{"compound": "α-cristobalite SiO2(101) with 4.9 single silanols per nm²", "system": "C atom (bonded to 2 H, N and C; one of 6 alike) of intact adsorbed Al(NEt2)3, coverage 0.61 per nm²", "method": "r2SCAN ΔSCF on r2SCAN+rVV10 geometries", "remark": "not checked against measurements; at best metastable, as a reacted form is lower", "core-level C 1s binding-energy shift (relative to C bonded to 2 H, N and C in gaseous Al(NEt2)3) [eV]": -0.06, "initial-state part of the C 1s shift (relative to C bonded to 2 H, N and C in gaseous Al(NEt2)3) [eV]": 0.48, "final-state (screening) part of the C 1s shift (relative to C bonded to 2 H, N and C in gaseous Al(NEt2)3) [eV]": -0.54}
{"compound": "bare monoclinic HfO2(-111)", "system": "C atom (bonded to 2 F and C, and to O of the surface) of intact adsorbed hexafluorobutadiene, coverage 0.76 per nm²", "method": "HSE06 ΔSCF on r2SCAN+rVV10 geometries", "remark": "not checked against measurements; at best metastable, as a reacted form is lower", "C 1s core-electron binding energy shift (ΔCEBE) relative to C bound to 2 F and C in an isolated C4F6 molecule [eV]": 0.46}